Calculated properties

Calculations on AlI$_{3}$ adsorbate on D0₂₃-type ZrAl$_{3}$(110), Al termination with detailed balance with unit sticking on rev-vdW-DF2 (remark: this method missed its lab check on binding energies; some starts fell apart, so it may be short-lived) yield a log10 of the desorption rate constant in s⁻¹ (200 °C) of -9.4, a log10 of the desorption rate constant in s⁻¹ (300 °C) of -4.8 and a log10 of the desorption rate constant in s⁻¹ (400 °C) of -1.6. With detailed balance with unit sticking on r2SCAN+rVV10//rev-vdW-DF2, we obtain for CH$_{3}$CHCHN(CH$_{3}$)CH$_{3}$ adsorbed on the Al-terminated Ni$_{2}$Al$_{3}$(10-11) surface (remark: the same calculation in rev-vdW-DF2 missed its lab check on binding energies) a log10 of the desorption rate constant in s⁻¹ (200 °C) of -5.2, a log10 of the desorption rate constant in s⁻¹ (300 °C) of -0.9 and a log10 of the desorption rate constant in s⁻¹ (400 °C) of 2.1. Calculations on O$_{2}$ on the Al/Cu-terminated (101) facet of the θ phase of CuAl$_{2}$ with detailed balance with unit sticking on optB88-vdW//rev-vdW-DF2 (remark: the same calculation in rev-vdW-DF2 missed its lab check on binding energies; some starts fell apart, so it may be short-lived) yield a log10 of the desorption rate constant in s⁻¹ (200 °C) of -17.2, a log10 of the desorption rate constant in s⁻¹ (300 °C) of -11.3 and a log10 of the desorption rate constant in s⁻¹ (400 °C) of -7.2. With detailed balance with unit sticking on r2SCAN+rVV10//rev-vdW-DF2, we obtain for Al(CH3CH(CH2)CH3)Cl2 adsorbed on Al/Cu-terminated η2-CuAl(001) (axes b < c < a) (remark: the same calculation in rev-vdW-DF2 missed its lab check on binding energies) a log10 of the desorption rate constant in s⁻¹ (200 °C) of -6.8, a log10 of the desorption rate constant in s⁻¹ (300 °C) of -2.5 and a log10 of the desorption rate constant in s⁻¹ (400 °C) of 0.5.